formula  system  theory  remark  result
polar orthorhombic (Pca21) ZrO2 with Sr on 6.25% of the cation sites and Ta on 12.5% of the cation sites  stress-free, one quasi-random Zr26Ta4Sr2O64 cell, lowest unconstrained path found for polarization reversal in 32 formula units  HSE06 on r²SCAN+rVV10 geometries  -  computed band gap (at the transition state) 5.2 eV
single Zr atom on freestanding pristine monolayer InSe  -  rev-vdW-DF2 on r²SCAN+rVV10 geometries  not checked against measurements; may not be converged; a trap on the path costs more to leave; the highest hop lies on one face, not in the crossing; this method shows no barrier at that structure  barrier to pass through the sheet from where it lands -0.15 eV
monoclinic hafnium dioxide  defect pair of a lanthanum-for-hafnium substitution and a tungsten-for-hafnium substitution, charge -2, spin 3/2, about C1 symmetry, nucleus: O with 1 Hf at 2.02 Å, 1 W at 2.03 Å and 1 La at 2.24 Å, 2.03 Å from the atom with the most spin  HSE06  -  isotropic ¹⁷O hyperfine coupling a 1.68 MHz; axial ¹⁷O hyperfine coupling b (A∥ = a + 2b) 1.80 MHz; quadrupole coupling eQVzz/h of ¹⁷O -2.85 MHz; field-gradient asymmetry η 0.60; net spin on the atom (in its Voronoi cell) 0.105 electrons; net s spin on the atom (in its PAW sphere) -0.001 electrons
In0.5Ga0.5P(001)-(2×2), H-covered  reaction Ga(C2H5)3(g) + H* → Ga(C2H5)2* + C2H6(g) (exchange with a surface group; the molecule's C atom bonds to the surface group's H atom, and the rest of the molecule stays on the surface) at a surface P atom, one hydrogen atom per dimer, 1.28 nm² surface cell  ωB97M-V//r²SCAN+rVV10  not checked against measurements; one random arrangement of the alloy  adsorption energy before reaction (negative if bound) -1.37 eV; reaction energy (from the separated reactants to the separated products) -1.21 eV; reaction energy (from the separated reactants to the adsorbed products, before desorption) -1.60 eV; desorption energy of the gaseous product 0.38 eV